Computed values

* Ti2Pt2InBi [I-42d]: r2SCAN with spin–orbit coupling (remark: The undoped crystal's own electrons and holes change the coefficient by 10 μV/K or more up to 10¹⁸ per cm³ at 600 K and up to 10¹⁹ at 900 K, and the second set's often at heavier doping and lower temperature too. Those values hang on the gap, and on giving electrons and holes the same relaxation time) intrinsic carrier concentration at 600 K 2.6e+17 cm^-3, intrinsic carrier concentration at 900 K 7.4e+18 cm^-3
* monoclinic SnPtSe4 [C2/m]: HSE06 with spin–orbit coupling intrinsic carrier concentration at 600 K 3.9e+15 cm^-3, intrinsic carrier concentration at 900 K 2.2e+17 cm^-3
* cubic dicalcium stannide: HSE06 with spin–orbit coupling intrinsic carrier concentration at 600 K 2.8e+16 cm^-3, intrinsic carrier concentration at 900 K 1.2e+18 cm^-3
* monoclinic SnTi3O7 [P21/m]: r2SCAN with spin–orbit coupling intrinsic carrier concentration at 900 K 3.6e+16 cm^-3
* tetragonal ordered CuIn0.5Ga0.5Te2 [I-4]: HSE06 with spin–orbit coupling intrinsic carrier concentration at 600 K 6.3e+14 cm^-3, intrinsic carrier concentration at 900 K 4.5e+16 cm^-3
* monoclinic AuAgP3 [C2/m]: r2SCAN with spin–orbit coupling (remark: The undoped crystal's own electrons and holes change the coefficient by 10 μV/K or more up to 10¹⁸ per cm³ at 300 K, up to 10¹⁹ at 600 K and up to 10²⁰ at 900 K, and the second set's often at heavier doping and lower temperature too. Those values, of which some even have their sign reversed, hang on the gap, and on giving electrons and holes the same relaxation time. r2SCAN usually makes a gap too narrow. HSE06 gives these bands a gap of 0.56 eV) intrinsic carrier concentration at 300 K 1.9e+17 cm^-3, intrinsic carrier concentration at 600 K 3.2e+18 cm^-3, intrinsic carrier concentration at 900 K 1.1e+19 cm^-3
* orthorhombic Hg2MgS3 [Cmc21]: r2SCAN with spin–orbit coupling (remark: The undoped crystal's own electrons and holes change the coefficient by 10 μV/K or more up to 10¹⁸ per cm³ at 900 K, and the second set's often at heavier doping and lower temperature too. Those values hang on the gap, and on giving electrons and holes the same relaxation time. r2SCAN usually makes a gap too narrow. HSE06 gives these bands a gap of 1.74 eV) intrinsic carrier concentration at 600 K 4.2e+14 cm^-3, intrinsic carrier concentration at 900 K 3.6e+16 cm^-3
* monoclinic C6H4BrCu2N5 [Cc]: r2SCAN with spin–orbit coupling (remark: The undoped crystal's own electrons and holes change the coefficient by 10 μV/K or more up to 10¹⁸ per cm³ at 900 K, and the second set's often at heavier doping and lower temperature too. Those values hang on the gap, and on giving electrons and holes the same relaxation time. r2SCAN usually makes a gap too narrow. HSE06 gives these bands a gap of 2.37 eV; The holes are so heavy that they may hop rather than move in bands, which the calculation assumes) intrinsic carrier concentration at 600 K 3.5e+15 cm^-3, intrinsic carrier concentration at 900 K 4.5e+17 cm^-3
* hexagonal WC [P-6m2]: HSE06 with spin–orbit coupling intrinsic carrier concentration at 300 K 9.3e+20 cm^-3, intrinsic carrier concentration at 600 K 9.5e+20 cm^-3, intrinsic carrier concentration at 900 K 1e+21 cm^-3
* trigonal ZnCuLaP2 [P3m1]: HSE06 with spin–orbit coupling intrinsic carrier concentration at 300 K 1.3e+15 cm^-3, intrinsic carrier concentration at 600 K 4.7e+17 cm^-3, intrinsic carrier concentration at 900 K 4.6e+18 cm^-3
* trigonal ordered In0.25Ga0.75N [P3m1]: r2SCAN with spin–orbit coupling (remark: The undoped crystal's own electrons and holes change the coefficient by 10 μV/K or more up to 10¹⁸ per cm³ at 900 K, and the second set's often at heavier doping and lower temperature too. Those values hang on the gap, and on giving electrons and holes the same relaxation time. r2SCAN usually makes a gap too narrow. HSE06 gives these bands a gap of 1.85 eV) intrinsic carrier concentration at 600 K 1.2e+15 cm^-3, intrinsic carrier concentration at 900 K 6.7e+16 cm^-3
* Ag3(SO4)F [P-43m]: r2SCAN with spin–orbit coupling (remark: The undoped crystal's own electrons and holes change the coefficient by 10 μV/K or more up to 10¹⁸ per cm³ at 900 K, and the second set's often at heavier doping and lower temperature too. Those values hang on the gap, and on giving electrons and holes the same relaxation time. r2SCAN usually makes a gap too narrow. HSE06 gives these bands a gap of 2.55 eV) intrinsic carrier concentration at 900 K 1.1e+17 cm^-3
* monoclinic MgSiAsP [Cc]: r2SCAN with spin–orbit coupling intrinsic carrier concentration at 900 K 4.3e+15 cm^-3
* tetragonal SnIn2S [I-42d]: HSE06 with spin–orbit coupling intrinsic carrier concentration at 300 K 2.8e+16 cm^-3, intrinsic carrier concentration at 600 K 9.2e+17 cm^-3, intrinsic carrier concentration at 900 K 4e+18 cm^-3
* SrGaAs [Pnma]: r2SCAN with spin–orbit coupling (remark: The undoped crystal's own electrons and holes change the coefficient by 10 μV/K or more up to 10²⁰ per cm³ at 300 K, up to 10²⁰ at 600 K and up to 10²⁰ at 900 K, and the second set's often at heavier doping and lower temperature too. Those values hang on the overlap, and on giving electrons and holes the same relaxation time. r2SCAN can close a real gap. HSE06 gives these bands no gap) intrinsic carrier concentration at 300 K 3.9e+19 cm^-3, intrinsic carrier concentration at 600 K 7.8e+19 cm^-3, intrinsic carrier concentration at 900 K 1.4e+20 cm^-3
* orthorhombic AuAsTe [Pca21]: HSE06 with spin–orbit coupling intrinsic carrier concentration at 600 K 5.6e+16 cm^-3, intrinsic carrier concentration at 900 K 1.3e+18 cm^-3
* trigonal SnAs4Te7 [P-3m1]: HSE06 with spin–orbit coupling intrinsic carrier concentration at 300 K 5.9e+17 cm^-3, intrinsic carrier concentration at 600 K 8e+18 cm^-3, intrinsic carrier concentration at 900 K 2.9e+19 cm^-3
* cubic Rh3PrC [Pm-3m]: HSE intrinsic carrier concentration at 300 K 1.4e+21 cm^-3, intrinsic carrier concentration at 600 K 1.4e+21 cm^-3, intrinsic carrier concentration at 900 K 1.5e+21 cm^-3
* trigonal selenium: HSE06 with spin–orbit coupling intrinsic carrier concentration at 900 K 8.5e+15 cm^-3
* orthorhombic CuScSi [Pnma]: r2SCAN with spin–orbit coupling (remark: The undoped crystal's own electrons and holes change the coefficient by 10 μV/K or more up to 10²¹ per cm³ at 300 K, up to 10²¹ at 600 K and up to 10²¹ at 900 K, and the second set's often at heavier doping and lower temperature too. Those values hang on the overlap, and on giving electrons and holes the same relaxation time. r2SCAN can close a real gap. HSE06 gives these bands no gap) intrinsic carrier concentration at 300 K 1.3e+21 cm^-3, intrinsic carrier concentration at 600 K 1.4e+21 cm^-3, intrinsic carrier concentration at 900 K 1.6e+21 cm^-3
* BaSrSn [Pnma]: r2SCAN with spin–orbit coupling (remark: The undoped crystal's own electrons and holes change the coefficient by 10 μV/K or more up to 10¹⁹ per cm³ at 600 K and up to 10²⁰ at 900 K, and the second set's often at heavier doping and lower temperature too. Those values, of which some even have their sign reversed, hang on the gap, and on giving electrons and holes the same relaxation time. r2SCAN usually makes a gap too narrow. HSE06 gives these bands a gap of 0.33 eV) intrinsic carrier concentration at 300 K 3.3e+16 cm^-3, intrinsic carrier concentration at 600 K 2.3e+18 cm^-3, intrinsic carrier concentration at 900 K 1.5e+19 cm^-3
* orthorhombic Al2Ca3Ge2 [Immm]: HSE06 with spin–orbit coupling intrinsic carrier concentration at 300 K 2.8e+21 cm^-3, intrinsic carrier concentration at 600 K 2.8e+21 cm^-3, intrinsic carrier concentration at 900 K 2.8e+21 cm^-3
* tetragonal ThOSe (thorium oxyselenide) [P4/nmm]: r2SCAN with spin–orbit coupling (remark: The undoped crystal's own electrons and holes change the coefficient by 10 μV/K or more up to 10¹⁸ per cm³ at 900 K, and the second set's often at heavier doping and lower temperature too. Those values hang on the gap, and on giving electrons and holes the same relaxation time. r2SCAN usually makes a gap too narrow. HSE06 gives these bands a gap of 1.36 eV) intrinsic carrier concentration at 600 K 1.4e+15 cm^-3, intrinsic carrier concentration at 900 K 8.4e+16 cm^-3
* monoclinic FeAs4 [C2/m]: r2SCAN with spin–orbit coupling (remark: The undoped crystal's own electrons and holes change the coefficient by 10 μV/K or more up to 10¹⁸ per cm³ at 300 K, up to 10¹⁹ at 600 K and up to 10²⁰ at 900 K, and the second set's often at heavier doping and lower temperature too. Those values hang on the gap, and on giving electrons and holes the same relaxation time. r2SCAN usually makes a gap too narrow. HSE06 gives these bands a gap of 0.66 eV) intrinsic carrier concentration at 300 K 1.6e+17 cm^-3, intrinsic carrier concentration at 600 K 4.4e+18 cm^-3, intrinsic carrier concentration at 900 K 2.4e+19 cm^-3